Simulation summary

NiAs-type CrTe (space group P63/mmc) by DFT-LDA → density of states within about 0.4 eV of the Fermi level 0.816 states/eV per atom, spin polarisation near the Fermi level 16.94 %, largest spin moment on one atom 3.058 μB; vs experiment: ordered moment 2.45 μB (NiAs type, for Cr)
NiAl₂, (001)-oriented film, ~12 Å thick ({001} of the parent tetragonal lattice), outermost Al replaced by In by DFT (PBE) → mean distance to the nearest neighbour 2.596 Å, height between the outermost atoms 11.67 Å, distance from a replaced site to the nearest atom of the rest of the film 2.951 Å
Zr₃NbC₄ (space group R3̄m) by DFT (PBE) → density of states within about 0.4 eV of the Fermi level 0.251 states/eV per atom
Zr₃Ga₂ (space group P4/mbm), (100) surface, 14.5-Å-thick slab by DFT (PBE) (remark: doubtful: it includes the strain energy of another functional's geometry) → surface energy 2.06 J/m2
Sn₂GeSi (space group P3m1), Bi_Sn (next to 4 Ge), 1 of 16 replaced by r2SCAN meta-GGA → lattice constant a 4.299 Å, lattice constant c 14.16 Å, mean distance from the doped site to its 4 nearest neighbours 2.769 Å, change in volume per atom 1.234 %
Ta₃NbN₄O₄ (space group Cm), C_N (next to 1 Nb and 1 Ta), 12.5% C doping by r2SCAN meta-GGA → net spin moment of the cell 1 μB, largest spin moment on one atom 0.359 μB
3C-SiC (space group F-43m), (110) surface, 6.2 Å film, hydrogen-capped by PBE0@PBE → electron affinity 2.05 eV
InGaAl8P10 (space group Pm) by PET-OMat-S (machine-learned potential) → volume 21.4 Å³/atom
Ge₂SeTe (space group Cm), (010) surface, 10.1-Å-thick slab by DFT (PBEsol) → surface energy 0.40 J/m2
RuCu3Al8 (space group C222), Li substituting for Cu (site 2 of 3), 1 in 9 by DFT-LDA → substitution energy 0.42 eV
TaRuCo₂ (space group P4/mmm), Pd_Ru, 1 of 8 replaced by MACE-MPA-0 (machine-learned potential) → substitution energy -0.20 eV
MgCdSe₂ (space group Pmn2₁) by PET-OMat-S (machine-learned potential) → volume 28.4 Å³/atom